We ran PBEsol on HSE06 geometries on Ga on the As site in zinc-blende GaAs (charge +1, spin 3/2, about Td symmetry, nucleus: As with 4 Ga at 2.45 to 2.46 Å, 6.94 Å from the atom with the most spin, mean of 12 alike) (remark: the ground state is unsure; the isotropic part lacks core polarization; in a test radical the isotropic part was over 25% off the all-electron value) and found that its ⁷⁵As isotropic hyperfine coupling constant a_iso is -0.15 MHz and its ⁷⁵As anisotropic hyperfine constant b (A∥ = a + 2b) is 0.76 MHz.